According to MACE-MPA-0 (machine-learned potential), BaPb<sub>2</sub>Zn<sub>3</sub>O<sub>6</sub> (C2, monoclinic) (remark: doubtful: the cell and its end members may not have kept one structure) has an E<sub>mix</sub> (ref. BaZnO<sub>2</sub> and PbZnO<sub>2</sub>, both P3121) of -7.628 meV/atom.